CH₃OH* → CH₂OH* + H* on Cp-precovered Ir(211) (1.6 Cp/nm²), 1.82 nm² surface supercell by RPBE//rev-vdW-DF2 (remark: not checked against measurements) => ΔE_rxn (species adsorbed separately) -0.62 eV
hydroxylated monoclinic ZrO₂(-111) surface bearing 4.5 bridging OH per nm², reaction O-H* + AlCl3 → O-AlCl2* + HCl (first ligand exchange), 1.33 nm² surface cell by RPBE//r2SCAN+rVV10 (remark: not checked against measurements) => overall reaction energy ΔE (isolated reactants → isolated products) -1.11 eV
hydroxylated (0001) slab of hexagonal La₂O₃ bearing 10.0 OH per square nanometer of surface, reaction O-H* + WF6 → O-WF5* + HF (first ligand exchange), surface cell area 1.20 nm² by r2SCAN+rVV10 (remark: not checked against measurements; other bonds change too) => reaction energy ΔE, separated reactants → separated products -2.43 eV, energy of the adsorbed products relative to the separated reactants, before desorption -3.12 eV, desorption energy of the gaseous product 0.69 eV
surface reaction CH₃CH₂I_ads → C₂H₅_ads + I_ads on Mo(110) with 1.7 × 10¹⁴ cm⁻² of preadsorbed C₆H₆, 1.75 nm² surface supercell by r2SCAN+rVV10//rev-vdW-DF2 (remark: not checked against measurements) => ΔE_rxn (species adsorbed separately) -2.30 eV
the reaction CH2C(O)CHCO* → CH2C(CH)O* + CO* on Pt(111) by optB88-vdW//rev-vdW-DF2 (remark: not checked against measurements) => ΔE_rxn (species adsorbed separately) -0.45 eV
reaction Co(tmeda)Cl2* + H* → Co(tmeda)Cl* + HCl* on Co/Si-terminated CoSi2(110), tmeda: tetramethylethylenediamine by RPBE//rev-vdW-DF2 (remark: this method puts whole depositions too far uphill) => ΔE_rxn (species adsorbed separately) 0.07 eV
decomposition of adsorbed HfF₃ to adsorbed HfF₂ and adsorbed F on silicon-terminated HfSi(210) (indexed with b < c < a) by r2SCAN+rVV10//rev-vdW-DF2 (remark: this method puts whole depositions too far uphill) => ΔE_rxn (species adsorbed separately) 0.85 eV
SiFCH₃* dissociation into SiCH₃* and F* on the Si-terminated C49-TiSi₂(021) surface (a < c < b) by rev-vdW-DF2 (remark: not checked against measurements) => ΔE_rxn (species adsorbed separately) -0.23 eV
dissociation of adsorbed O₂ into 2 O adatoms on Ru(0001) with PF₃ preadsorbed at 2.9 nm⁻², 1.02 nm² surface supercell by rev-vdW-DF2 (remark: not checked against measurements; an adsorbed state may be short-lived) => ΔE_rxn (species adsorbed separately) -3.76 eV
OH-functionalized amorphous SiO₂ (4.1 groups/nm²), reaction O-H* + O-SnI3* → (O)2SnI2* + HI (later ligand exchange; following O-H* + SnI4 → O-SnI3* + HI; the grafted Sn is bonded to one O of the surface), 1.45 nm² surface cell by HSE06-D3(BJ)//r2SCAN+rVV10 with a ωB97M-V cluster correction (remark: not checked against measurements; one patch of a glass that a learned potential made) => E(separated products) − E(initial state) 1.51 eV, E_adsorbed products − E_reactants, before desorption 1.07 eV, desorption energy of the gas-phase product 0.44 eV
the reaction CN* → C* + N* on Al/Co-terminated CoAl(110) by rev-vdW-DF2 (remark: not checked against measurements) => ΔE_rxn (species adsorbed separately) -0.11 eV
the reaction Hf(MeCp)2(NH)* → Hf(MeCp)2* + NH* on Hf/N-terminated HfN(100) by rev-vdW-DF2 (remark: this method puts whole depositions too far uphill; an adsorbate's ring lies on the surface, and has nearly left its metal) => ΔE_rxn (species adsorbed separately) 1.71 eV
reaction Al(CH3CH(CH2)CH3)2(Cp)* → Al(CH3CH(CH2)CH3)(Cp)* + CH3CH(CH2)CH3* on Al-terminated D023-ZrAl3(110) by optB88-vdW//rev-vdW-DF2 (remark: this method puts whole depositions too far uphill) => ΔE_rxn (species adsorbed separately) -0.43 eV
SiH₃CH₃* → CH₃* + SiH₃* on Si-terminated TaSi₂(10-12) with 3.9 N(CH₃)₂ nm⁻² preadsorbed, 1.53 nm² surface supercell by rev-vdW-DF2 (remark: not checked against measurements; an adsorbed state may be short-lived; the surface itself rearranges; the layer rearranges into a higher form than its reference, and a lower one may exist) => ΔE_rxn (species adsorbed separately) 0.04 eV
hydrogen-terminated Ge(111) surface, reaction Si(SiH3)4(g) + H* → Si(SiH3)3* + SiH4(g) (exchange with a surface group; the two bonds swap partners) at a surface Ge atom, surface cell area 1.25 nm² by HSE06-D3(BJ)//r2SCAN+rVV10 (remark: not checked against measurements) => reaction energy ΔE, separated reactants → separated products -0.82 eV
Br atom transfer from adsorbed MoBr₄ to the Si-terminated Mo₅Si₃(110) surface, leaving MoBr₃* by r2SCAN+rVV10//rev-vdW-DF2 (remark: this method puts whole depositions too far uphill) => ΔE_rxn (species adsorbed separately) -2.31 eV
CH₂C(CH)O* dissociation to CHC(CH)O* + H* on the RuAl(110) surface exposing both Al and Ru by optB88-vdW//rev-vdW-DF2 (remark: not checked against measurements) => ΔE_rxn (species adsorbed separately) 0.49 eV
surface reaction HCHO_ads → CH₂_ads + O_ads on single-crystal Rh(100) by r2SCAN+rVV10//rev-vdW-DF2 (remark: not checked against measurements) => ΔE_rxn (species adsorbed separately) -0.13 eV
reaction cyclo[CH2CH2CH2CHCHCH]* → chd* + H* on Si-terminated hexagonal MoSi2(10-11), chd: 1,3-cyclohexadiene by RPBE//rev-vdW-DF2 (remark: not checked against measurements) => ΔE_rxn (species adsorbed separately) -0.05 eV
otherwise uncovered (11-20) surface of InN, reaction OH* → O* + H* (decomposition of an adsorbed fragment; the group's H moves to a surface N atom that is three or more bonds from its site, and its O atom bonds to a surface In atom that is two bonds from its site) at two bonded surface atoms (In-OH and N-H), surface cell area 1.40 nm² by rev-vdW-DF2//r2SCAN+rVV10 (remark: not checked against measurements; the reference surface relaxed to a lower form) => ΔrE 0.48 eV
hydrogen-terminated 4H-SiC (000-1) with bilayer-height steps, reaction H(g) + H* → H2(g) (abstraction by a radical) at a surface Si atom at a step's edge, surface cell area 2.62 nm² by r2SCAN+rVV10 (remark: not checked against measurements) => energy of the adsorbed products relative to the separated reactants, before desorption -0.83 eV, desorption energy of the gaseous product 0.06 eV
reaction Al(N(CH3)2)2Cl* → Al(N(CH3)2)Cl* + N(CH3)2* on Al/Cu-terminated η2-CuAl(001) (axes b < c < a) by r2SCAN+rVV10//rev-vdW-DF2 (remark: this method puts whole depositions too far uphill) => ΔE_rxn (species adsorbed separately) 0.50 eV
a-GeSe, reaction Ge-Se + H2O → Ge-OH + H-Se of one molecule with one Ge-Se bond, a single 2.4 Å bond, picked for its low product energy, between the attacked Ge (bound to 4 Se) and the leaving Se (bound to 2 Ge, bond angle 94°) by r2SCAN+rVV10 (remark: this method missed its lab check on reaction energies; a learned potential made the glass) => energy of the product minus that of the free molecule plus the empty glass -0.11 eV
a-Si₂N₂O with coverages of 1.7 nm⁻² for NH₂, 3.4 nm⁻² for OH and 3.4 nm⁻² for NH, etch step (*NH)2(*O)Si(OH) + H2O(g) + H2O(g) → (*NH)(*O)Si(OH)2 + *NH2 + H2O(g) (H2O breaking the Si-N back bond, with a second H2O as the proton's relay), Si site with initial bond lengths Si-O 1.62, 1.66 Å and Si-N 1.70, 1.73 Å, breaking the 1.73 Å bond, 1.18 nm² cell by r2SCAN+rVV10 (remark: not checked against measurements; its edge-sharing tetrahedra may be unusually reactive; one patch of a glass that a learned potential made; one site of one small amorphous model; the surface is metastable, as it has a lower form) => overall reaction energy (isolated reactants to isolated products) -0.96 eV, reaction energy before product desorption (relative to isolated reactants) -1.61 eV, desorption energy of the gas-phase product 0.66 eV